Simulation summary

compound & system & functional & remark & ΔE$_{seg}$ for the preferred segregation site, vs an interstitial site in bulk CuAl$_{2}$ (<0 = bound) [eV] \\
\hline
interstitial N at the coincidence interface of Al-terminated θ-CuAl2(001) with Ta-terminated WC-type TaN(0001) & one solute atom per 1.08 nm², matched at 3:15 surface cells, rotated by 15°, TaN strained by 0.1% and -3.7% & r2SCAN & not checked against measurements; an idealized interface, with no sites tried inside the TaN & -0.46 \\